gas-phase reaction ScCp2I → ScCp2 + I by PBE0-D3(BJ) -> length of the Sc-I bond to the dissociating ligand before dissociation 2.769 Å, total Wiberg-Mayer bond order to the leaving ligand 0.78, relaxed force constant of the breaking bond 102 N/m, q_Bader(leaving ligand) in the reactant -0.70 e, electronic dissociation energy to unrelaxed fragments 405 kJ mol⁻¹